Simulation summary

Within r²SCAN+rVV10 shifted to the HSE06 gap, Cd₃Ga₂Te₆ [No. 5] is found to have a refractive index at 589 nm for light polarized at 8° to a of 3.25, a refractive index n along [010] at λ = 589 nm of 3.29 and an index of refraction at 589 nm almost perpendicular to the ab-plane of 3.30.